Simulation summary

At the ωB97X-D3(BJ) level, the exchange reaction Zr(CH₃)₂Cl₂(g) + Al(CH₃)₃(g) → Zr(CH₃)₃Cl(g) + Al(CH₃)₂Cl(g) shows a length of the reacting Zr–Cl bond in the first reactant of 2.34 angstrom, a Mayer bond order in reactant 1 of the Zr–Cl bond involved in the reaction of 1.05, a Hirshfeld atomic charge on zirconium in reactant 1 of 0.69 e, a bond distance d(Al–C) (reactant 2, reacting bond) of 1.96 angstrom, a MBO(Al–C) for the reacting bond in the second reactant of 1.05 and a Hirshfeld partial charge on the Al atom of the second reactant of 0.59 e.